Simulation summary

DFT-r2SCAN predicts that the (100) facet of Ga2LaPd2 (P4/nmm) (film 6.6 angstroms in thickness) has a workfunction of 3.7 eV.